Computed values

Y2B3C in Imm2 | PBEsol | density of states within about 0.2 eV of the Fermi level 0.232 states/eV per atom
AlZnPdBa in R3m | r²SCAN | density of states within about 0.2 eV of the Fermi level 0.642 states/eV per atom | mean Fermi velocity 5.242 10⁵ m/s | Drude plasma energy (mean over directions) 4.951 eV | Drude plasma energy (in the basal plane) 5.883 eV | Drude plasma energy (along c) 2.082 eV | resistivity times mean free path, ρλ (mean over directions) 13.73 10⁻¹⁶ Ω m²
PtIr$_{2}$Ti$_{3}$ in P4/mmm, +1.2% biaxial strain parallel to (001) | HISS+SOC | density of states within about 0.2 eV of the Fermi level 0.538 states/eV per atom | mean in-plane stress, positive in tension 5.419 GPa
GaSb3Se4Te2 in R3m | r²SCAN+rVV10 | density of states within about 0.2 eV of the Fermi level 0.055 states/eV per atom
SnMoS4 in Pm | rVV10 | density of states within about 0.2 eV of the Fermi level 0.409 states/eV per atom | shear modulus (Hill average) 16.52 GPa | Young's modulus (Hill average) 43.02 GPa | Poisson's ratio (Hill average) 0.302
MgZr2Rh3 in P4/mmm | WC | density of states within about 0.2 eV of the Fermi level 0.606 states/eV per atom
MoNbV$_{2}$C$_{3}$ in R3m | PBEsol | density of states within about 0.2 eV of the Fermi level 0.568 states/eV per atom | shear modulus (Hill average) 124.7 GPa | Young's modulus (Hill average) 325.3 GPa | elastic constant C11 497.2 GPa | elastic constant C12 161.4 GPa | elastic constant C13 170.9 GPa
Ag2ZnIn in I-4m2 | HSE06 | density of states within about 0.2 eV of the Fermi level 0.230 states/eV per atom | mean Fermi velocity 11.43 10⁵ m/s
ordered Si$_{2.5}$Ge$_{1.5}$C in R3m, P = 2 GPa | PBEsol | density of states within about 0.2 eV of the Fermi level 0.180 states/eV per atom
AuPtLa$_{2}$ in P4/mmm | r²SCAN (remark: doubtful) | density of states within about 0.2 eV of the Fermi level 0.948 states/eV per atom | mean Fermi velocity 4.406 10⁵ m/s
InAuSb$_{2}$ in P4/mmm | LDA | density of states within about 0.2 eV of the Fermi level 0.467 states/eV per atom
Ti$_{4}$AsN$_{2}$S in P$\bar{6}$m2 | LDA | density of states within about 0.2 eV of the Fermi level 0.323 states/eV per atom
Au$_{4}$MnTi in C2/m | HSE06 | density of states within about 0.2 eV of the Fermi level 0.280 states/eV per atom | spin polarisation near the Fermi level 10.29 % | largest spin moment on one atom 4.524 μB
Cu$_{5}$Au in P$\bar{6}$2m | MS-B86bl | density of states within about 0.2 eV of the Fermi level 0.314 states/eV per atom
InZnNbHf in P4mm | HSE03 | density of states within about 0.2 eV of the Fermi level 0.426 states/eV per atom | mean Fermi velocity 4.884 10⁵ m/s | shear modulus (Hill average) 60.85 GPa | Young's modulus (Hill average) 156.8 GPa | elastic constant C11 216.5 GPa | elastic constant C12 85.43 GPa
NiCu6Zn in P4/mmm | LDA (VWN) | density of states within about 0.2 eV of the Fermi level 0.350 states/eV per atom
AlNi$_{6}$Nb in P$\bar{6}$m2 | LDA | density of states within about 0.2 eV of the Fermi level 0.392 states/eV per atom
BaPtGa in P4/nmm | vdW-DF-C09 | density of states within about 0.2 eV of the Fermi level 0.697 states/eV per atom
GeSiCSn in P3m1, at 15 GPa | PBEsol+SOC | density of states within about 0.2 eV of the Fermi level 0.066 states/eV per atom
Co$_{2}$CaSi$_{2}$ in I4/mmm, using the CaAg$_{2}$Si$_{2}$ cell parameters | HSE06 | density of states within about 0.2 eV of the Fermi level 0.328 states/eV per atom | spin polarisation near the Fermi level 4.58 % | largest spin moment on one atom 1.757 μB
AlTa in P2$_{1}$3 | HSE06 | density of states within about 0.2 eV of the Fermi level 0.618 states/eV per atom
WNbHfC$_{2}$ in R3m | r²SCAN | density of states within about 0.2 eV of the Fermi level 0.271 states/eV per atom | Drude plasma energy (mean over directions) 4.368 eV | Drude plasma energy (in the basal plane) 4.269 eV | Drude plasma energy (along c) 4.560 eV | resistivity times mean free path, ρλ (mean over directions) 16.23 10⁻¹⁶ Ω m² | resistivity times mean free path, ρλ (in the basal plane) 16.52 10⁻¹⁶ Ω m²
Ga$_{2}$SbSe$_{4}$ in I4/m, using the Ga$_{2}$SbS$_{4}$ cell parameters | r²SCAN | density of states within about 0.2 eV of the Fermi level 0.540 states/eV per atom
L13 CuPt$_{3}$ | HSE06 | density of states within about 0.2 eV of the Fermi level 0.557 states/eV per atom | mean Fermi velocity 6.651 10⁵ m/s